DFT results

compound, symmetry, system, theory, result
Cs3BrI2, P4/mmm, "+1.5% biaxial strain in the (001) plane, other dimensions held", DFT (LDA), conduction-band effective mass 0.28 m₀
SrBe3O4, P-62c, -, DFT-r2SCAN, formation energy -2.99 eV/atom